G0W0@ωB97X-D3(BJ)//ωB97X-D3(BJ) gives gaseous Mg(EtCp) (name: (ethylcyclopentadienyl)magnesium) (remark: not checked against measurements) a binding energy of occupied level 7 (counted from the highest, with levels of like energy grouped) of 13.1 eV, a binding energy of occupied level 8 (counted from the highest, with levels of like energy grouped) of 13.4 eV, a binding energy of occupied level 9 (counted from the highest, with levels of like energy grouped) of 13.6 eV, a binding energy of occupied level 10 (counted from the highest, with levels of like energy grouped) of 14.5 eV, a binding energy of occupied level 11 (counted from the highest, with levels of like energy grouped) of 15.4 eV and a binding energy of occupied level 12 (counted from the highest, with levels of like energy grouped) of 16.6 eV.
r2SCAN gives an O atom (bonded to 1 In and 3 Zn at 1.94 to 2.13 Å) in amorphous In-Ga-Zn oxide (In:Ga:Zn = 5:1:6) (defect-free, quenched sample 7) (remark: such values missed their lab check; a learned potential made the glass) a quadrupole coupling C_Q of ¹⁷O of -1.22 MHz and a field-gradient asymmetry η of 0.89.
r²SCAN+rVV10 predicts that an unsupported 6-cation-layer ZrO2 (101) slab cleaved from the tetragonal P42/nmc phase (indexed with a 3.6 × 3.6 × 5.2 Å unit cell, 1×2 lateral cell, unpassivated faces, 2 Al at Zr sites plus 1 vacant O site per 91 Å² cell, dopants in the innermost layers) (remark: not checked against measurements) has a mean change on doping in the bond vectors of cation layer 1 (counted from the surface, mean of both faces) of 0.14 Å, a mean change on doping in the bond vectors of cation layer 2 (counted from the surface, mean of both faces) of 0.17 Å and a mean change on doping in the bond vectors of cation layer 3 (counted from the surface, mean of both faces) of 0.24 Å.
r²SCAN on HSE06 geometries gives a Si-on-Hf substitution neighboring a W-on-Hf substitution (SiHf–WHf) in ordered Hf0.5Zr0.5O2 (Pc) (polar orthorhombic phase, Hf and Zr in alternate (001) planes, charge -1, spin 3/2, about C1 symmetry, nucleus: W with 6 O at 2.06 to 2.18 Å, part of the defect and with the most spin) a net spin on the atom (in its Voronoi cell) of 2.131 electrons.
r²SCAN+rVV10 gives interstitial P in Al4Sb3As (P-43m) (an ordered alloy) a Bader charge of the P atom (defect charge +1) of -1.24 e and a Bader charge of the P atom (defect charge -1) of -1.62 e.
r²SCAN+rVV10//rev-vdW-DF2 gives the reaction Si2H6* → 2 SiH3* on Ir(111) precovered with 3.1 acac per nm² (1.61 nm² cell, acac: acetylacetonate) (remark: not checked against measurements; it may split as it lands; a bond is so stretched that an adsorbate may be little more than its pieces; the layer rearranges into a higher form than its reference, and a lower one may exist; the layer has a lower arrangement that the search missed; the search may have missed a lower arrangement of the layer) a reaction energy (each species adsorbed separately) of -4.05 eV.
PBEsol on HSE06 geometries gives a Pd-on-Zr substitution (PdZr) in baddeleyite (ZrO2) (charge +2, spin 1, about C1 symmetry, nucleus: Zr with 7 O at 2.03 to 2.33 Å, 2.33 Å from the atom with the most spin) (remark: a lower, rearranged state exists) a net spin on the atom (in its Voronoi cell) of -0.018 electrons.
LAK on r²SCAN geometries predicts that a Ga atom (bonded to 6 O; to 5 O without the defect; 2.56 Å from the defect) at interstitial H (charge +1; as a hydroxyl; nearest metals Zn at 2.3 Å, Ga at 2.5 Å, Ga at 2.6 Å, In at 2.6 Å and In at 2.9 Å) in non-crystalline In–Ga–Zn oxide with [In]:[Ga]:[Zn] = 2:1:3 (remark: such values missed their lab check; a learned potential made the glass; the sign means little, as η is near 1) has a quadrupole coupling C_Q of ⁷¹Ga of -16.1 MHz.
HSE06 ΔSCF on r²SCAN geometries gives an In atom (with a share of the trapped electrons; neighbours O at 2.18, 2.18, 2.19 and 2.37 Å; nearest metal Ga at 2.68 Å; 1.85 Å from the defect) at an O vacancy holding one H (charge -1; as H on metal; the missing O was bonded to 1 In, 2 Ga and 1 Zn; nearest metals Ga at 1.8 Å, In at 1.9 Å, Ga at 2.3 Å, Zn at 2.3 Å and Ga at 3.5 Å) in non-crystalline In–Ga–Zn oxide with [In]:[Ga]:[Zn] = 3:2:1 (remark: not checked against measurements; a learned potential made the glass; metals trap two of the electrons, and in HSE06 such forms are almost never as stable as charge +1; without the cell's charged background, about 0.2 eV higher per unit of positive charge) a core-level In 3d binding-energy shift (relative to its element's mean in the defect-free film) of -0.16 eV.
RPBE gives Cu diffusion along the (20-21)[1-210] symmetric tilt grain boundary in hcp Ru (remark: the same calculation in r2SCAN missed its lab check) a migration barrier of the pair of substitutional Cu and a vacancy on Ru sites (along [1-210]) of 1.21 eV and a migration barrier of the pair of substitutional Cu and a vacancy on Ru sites (along [10-1-4]) of 2.46 eV.
HSE06-D3(BJ)//r²SCAN+rVV10 predicts that the reaction Hf(HCOO)* + 3 F* → Hf vacancy + HfF3(HCOO)(g) at a top Hf atom (originally bonded to 6 F) on non-crystalline HfOF2 (A = 1.39 nm² per surface cell) (remark: not checked against measurements; one site of one small amorphous model) has a desorption energy of the etch product of 3.07 eV.
RPBE on rescaled r²SCAN geometries gives P at a vacancy trap on the Al sublattice of Ni2Al3 (P-3m1) (most stable of the nonequivalent Al vacancy sites) (remark: not checked against measurements; includes the vacancy's move to another kind of site) a log10 of the vacancies per host atom needed to trap half of the P (100 °C) of -43.3, a log10 of the vacancies per host atom needed to trap half of the P (400 °C) of -24.3 and a log10 of the vacancies per host atom needed to trap half of the P (800 °C) of -15.4.
r2SCAN gives an In atom (neighbours O at 2.04, 2.05, 2.09, 2.17 and 2.24 Å; nearest metal Ga at 3.06 Å; 2.64 Å from the defect) at interstitial H (charge +1; as a hydroxyl; nearest metals Ga at 2.4 Å, Zn at 2.5 Å, In at 2.6 Å, In at 3.1 Å and Zn at 3.1 Å) in amorphous InGaZnO4 cooled from the melt at 3 K/ps (remark: not checked against measurements; a learned potential made the glass; without the cell's charged background, about 0.2 eV higher per unit of positive charge; with the core hole its sign may differ) an initial-state In 1s binding-energy shift (relative to its element's mean in the defect-free film) of -0.09 eV and an initial-state In 1s binding-energy shift (relative to the same atom without the defect) of 0.43 eV.
HSE06 on r²SCAN+rVV10 geometries gives sphalerite-type GaN with Li and Zr occupying 12.5% and 25% of the cation sublattice, respectively (zero external stress, random alloy modelled by one Ga30Zr12Li6N48 SQS) (remark: not checked against measurements) a highest filled level relative to the wurtzite phase's (aligned at the anions) of 0.57 eV and a lowest empty level relative to the wurtzite phase's (aligned at the anions) of -0.23 eV.
RPBE//rev-vdW-DF2 predicts that the reaction Ru(CO)2* → Ru(CO)* + CO* on Ru/Si-terminated CsCl-type RuSi(110) precovered with 8.2 SiCl per nm² (0.97 nm² cell) (remark: this method puts whole depositions too far uphill; the surface itself rearranges; the layer rearranges into a higher form than its reference, and a lower one may exist; the layer rearranges into a lower form than its reference; the layer has a lower arrangement that the search missed; the search may have missed a lower arrangement of the layer; the layer is metastable) has a reaction energy (each species adsorbed separately) of -2.69 eV.
r2SCAN predicts that a Zn atom (bonded to 4 O and 1 H; to 4 O without the defect; 1.74 Å from the defect) at an O vacancy holding two H (charge 0; as two H on metals; the missing O was bonded to 3 Ga; nearest metals Ga at 1.8 Å, Ga at 2.1 Å, Ga at 2.2 Å, Ga at 3.1 Å and Zn at 3.4 Å) in amorphous ternary oxide containing gallium and zinc in a mole ratio of 5 to 1 (remark: such values missed their lab check; a learned potential made the glass) has a quadrupole coupling C_Q of ⁶⁷Zn of 17.8 MHz and a field-gradient asymmetry η of 0.35.